DFT results

Ga2In2Se2STe in Cm; DFT-LDA (remark: doubtful: it includes the strain energy of another functional's geometry); ΔE_mix vs. Cm In2Ga2Se3Te and Cm In2Ga2S3Te 9.283 meV atom⁻¹